DFT results

Within revPBE, LiAg (space group No. 123) (remark: doubtful: the cell and its end members may not have kept one structure) is found to have a mixing energy relative to Li and Ag in the Fm-3m structure of -223.1 meV per atom.
TiSiC2 (space group No. 156) was studied in HSEsol, where its theoretical maximum bandgap in the neighbourhood of the Fermi energy equals 1.281 eV and its theoretical E_LUMO − E_HOMO equals 1.281 eV.
InGa3Sb4 (space group P-43m) was studied in SevenNet-l3i5 (machine-learned potential), where its formation energy from the elements equals -0.1 eV atom⁻¹.
A neutral Ge-on-C antisite in Si2CGe (space group Pmn21) (32-atom cell) was studied in DFT (PBE), where its density of states within about 0.4 eV of the Fermi energy equals 0.167 states/eV per atom.
Within PBE+D3(BJ), a freestanding sheet of In4TeSeS2 (remark: doubtful) is found to have an ionization energy of 5.8 eV.
the γ-phosphorus(V) nitride (100) surface (space group No. 44) (5.2 Å slab) was studied in LAK (remark: doubtful: it includes the strain energy of another functional's geometry), where its specific surface energy equals 1.9 J/m².
Within DFT (PBE), the (101) surface of phi-AgIn2 (space group I4/mcm) (4.4 Å film) (remark: doubtful) is found to have a density of states within about 0.2 eV of the Fermi energy of 0.561 states/eV per atom.
A sheet of α-Hg2MoO4 (space group C2/c) (1 layer) was studied in rev-vdW-DF2 (remark: doubtful), where its hole effective mass mh* harmonically averaged over directions equals 0.813 mₑ.